AlTi$_{2}$HfC$_{4}$ [Pmmm, #47] / r2SCAN / electron-phonon coupling constant λ: 0.417 / electrons' mean free path at 300 K: 6.902 nm
CdAg$_{2}$Se$_{4}$ [I4$_{1}$/a, #88], at 6 GPa / r²SCAN+rVV10 / volume: 20.6 Å³ per atom
Ru$_{5}$Ti [P-62m, #189] / PBEsol / resistivity times mean free path, ρλ (along c): 5.723 10⁻¹⁶ Ω m²
CdPbF6 [R-3], +3% biaxial strain in the (0001) plane, other dimensions held / LDA / lowest optical phonon at the zone centre (negative if imaginary): 71.84 cm⁻¹